First-principles data

When Ir on Si's site in β-Si3N4 (P63/m) (charge +1, no free-carrier scattering, 1e20 defects/cm³, averaged over directions) is calculated with r²SCAN + T-matrix and Boltzmann transport (remark: this method missed its lab check on dopants that give free carriers; the defect's scattering is probably a little low; this method makes the pure crystal's conductivity far too high), the added thermal resistivity at 300 K is 14 m K/kW.